Calculations on the (110) facet of Sc3RhNi2 (P4/mmm) (8.9 Å film) with DFT-HSE06 yield a work function of 3.74 eV.
Calculations on a free-standing 2D crystal of CrSeI (Pmmn) (1 layer) with HLE17 (remark: doubtful) yield a work function of 7.14 eV.
Calculations on the (100) facet of ordered Mg0.6Zn0.4 (Immm) (8.8 Å film) with DFT-HSE06 yield a work function of 4.00 eV.
Calculations on the (100) surface of MnGa3 (P42/mnm) (15.4 Å film) with DFT-r2SCAN (remark: doubtful) yield a work function of 3.95 eV.
With DFT-HSE06, we obtain for the (100) surface of BiMnSe3 (P21/m) (12.0 Å film) a work function of 5.11 eV.
Calculations on the (311) facet of MoCr (Fd-3m) (5.4 Å film) with DFT-PBEsol yield a work function of 4.12 eV.
With DFT-HSE06, we obtain for the (001) facet of Ta10Nb (C2/m) (14.2 Å film) a work function of 3.71 eV.
With DFT-HSE06, we obtain for a (10-10)-oriented film of MgIn2As2 (about 10 Å thick (on the ordered crystal's own axes), with Ga for the outermost In) a work function of 5.32 eV.
With DFT-PBEsol, we obtain for the (100) facet of SmPt2Ge2 (P4/nmm) (4.3 Å film) a work function of 4.00 eV.
Calculations on the (001) facet of NiAuSn2 (Pmmn) (9.0 Å film) with r²SCAN+rVV10 yield a work function of 4.67 eV.
With HISS, we obtain for the (101) facet of Fe5Co3Pt2 (P4/mmm) (10.8 Å film) a work function of 4.03 eV.
Calculations on the (11-20) facet of BaRhPd2Ga4 (R-3m) (6.4 Å film) with DFT-r2SCAN yield a work function of 3.73 eV.
Calculations on the (11-20) facet of SrAuAs (P63/mmc) (6.7 Å film) with DFT-r2SCAN yield a work function of 4.00 eV.
Calculations on the (010) surface of YPt2In (P21/m) (6.5 Å film) with SOGGA yield a work function of 3.99 eV.
With DFT-r2SCAN, we obtain for the (100) facet of Sc2FeAl4Ge2 (I4/mmm) (8.0 Å film) (remark: doubtful) a work function of 4.20 eV.
Calculations on a free-standing 2D crystal of VTaCSe2 with DFT-HSE06 (remark: doubtful) yield a work function of 4.90 eV.
With DFT-r2SCAN, we obtain for the (110) facet of Mg4ZnGa (P4/mmm) (9.2 Å film) a work function of 3.88 eV.
Calculations on the (10-10) facet of MgLaAu4Zn2 (R-3m) (3.9 Å film) with r²SCAN+SOC yield a work function of 4.07 eV.
With DFT (LDA), we obtain for the (100) surface of BaAuSn3 (I4mm) (5.0 Å film) (remark: doubtful) a work function of 3.90 eV.
Calculations on the (010) facet of Ti5Ge (Cmmm) (19.1 Å film) with r²SCAN+SOC yield a work function of 4.59 eV.
Calculations on the (111) facet of Pd2Ni6N (Fm-3m) (12.7 Å film) with r²SCAN+rVV10 yield a work function of 5.27 eV.
Calculations on the (110) facet of HfNbTi3C5 (I4mm) (4.4 Å film) with DFT-r2SCAN yield a work function of 3.48 eV.
Calculations on the (100) facet of SrMgGaGe2 (I-4m2) (6.5 Å film) with DFT-PBEsol yield a work function of 3.78 eV.
Calculations on the (110) surface of Ca2Cr3O8 (C2/m) (5.1 Å film) with PBEsol+SOC yield a work function of 4.56 eV.
With DFT-r2SCAN, we obtain for the (100) surface of ScPd4Au (Cmmm) (4.0 Å film) (remark: doubtful) a work function of 4.63 eV.
Calculations on the (001) surface of ScAu3 (Pmmn) (14.9 Å film) with DFT-PBEsol yield a work function of 4.55 eV.
With DFT-HSE06, we obtain for a (110)-oriented film of TaNbCrRu (about 11 Å thick, with Mn for the outermost Cr) a work function of 4.66 eV.
Calculations on the (110) facet of MgNi2Ga (P4/mmm) (8.3 Å film) with DFT-HSE06 yield a work function of 4.23 eV.
Calculations on the (11-20) facet of VTi3C3N (R3m) (6.0 Å film) with DFT (LDA) yield a work function of 4.07 eV.
Calculations on the (010) surface of SrMg5In6 (Cmmm) (7.1 Å film) with DFT-HSE06 yield a work function of 3.86 eV.
With DFT (LDA), we obtain for a (110)-oriented film of Zr2Al3 (about 9 Å thick ({210} on the underlying cubic axes)) a work function of 3.87 eV.
Calculations on the (110) surface of MgPt8 (I4/mmm) (11.7 Å film) with DFT-PBEsol yield a work function of 5.62 eV.